Calculated properties

Formula, Space group, Case, Functional, Theoretical VBM–CBM gap [eV], measured
Al1 In1 N1 Sb1, P3m1, -, r2SCAN+D3(BJ), 0.00, -
Cd2 O4 Sn1, Pbam, -, HSE06@PBE, 1.82, -
Rb2KScH6, Fm-3m, "(110) surface, 13.0 Å film", HSE03, 3.72, -
Se2 W1, -, 2D sheet, HSEsol, 2.20, -
In3Al2P3As2, R3m, "(11-20) surface, 6.2 Å film", DFT (PBE), 0.61, -
diamond cubic Si, Fd-3m, -, HSE06 hybrid DFT, 1.17, "band gap = 1.12 eV (adamantine, 300 K)"
B3 N1 P2(100) slab, Imm2, film thickness 7.5 Å, HSE06 hybrid DFT, 1.83, -
GaScN2, R3m, "(11-20) surface, 9.9 Å film", DFT (PBE), 1.67, -